{"compound": "amorphous AlF3", "system": "ligand transfer F* + Al(CH3)3 → CH3* + AlF(CH3)2, which hands CH3 to a top Al atom (originally bonded to 5 F), 1.39 nm^2 surface supercell", "method": "transition-state theory on r²SCAN+rVV10", "remark": "this method missed its lab check on barriers; a higher saddle may lie on the way; one site of one small amorphous model; the products lie above the transition state", "log10 k_ads→TS (s⁻¹) at 150 °C, adsorbed state as reactant": 11.1, "log10 k_ads→TS (s⁻¹) at 250 °C, adsorbed state as reactant": 11.5, "log10 k_ads→TS (s⁻¹) at 350 °C, adsorbed state as reactant": 11.7}
{"compound": "a-SiO2", "system": "one Cl2 molecule, closest guest–host pair Cl···O at 2.85 Å, in one cell's bottleneck, bounded by a ring of 9 Si plus 9 O and centred 2.46 Å from the nearest atom of the glass without the guest", "method": "r²SCAN+rVV10", "remark": "a learned potential made the glass", "hop distance over the barrier [Å]": 2.2, "Δr_max of the glass atoms (initial to final state of the jump) [Å]": 0.2, "activation energy for that single hop out of the shallower well (coarser computational settings) [eV]": 0.18, "energy barrier for that single jump from its lower-energy side at coarser settings [eV]": 0.36}